Computed values

Task: estimate the ωB97X-D3(BJ) result for gaseous Pt(OH)(hfac)⁺ (doublet, cation of: (hexafluoroacetylacetonato)(hydroxo)platinum).
Answer: charge on the Pt atom from Hirshfeld population analysis (HPA) 0.77 e, Hirshfeld charge on the hydroxyl group 0.05 e, Hirshfeld group charge of the hexafluoroacetylacetonato ligand 0.18 e, Pt Hirshfeld spin population 0.49, sum of Hirshfeld spin populations on O and H of the hydroxo ligand 0.43 and Hirshfeld spin population on the hfac ligand 0.08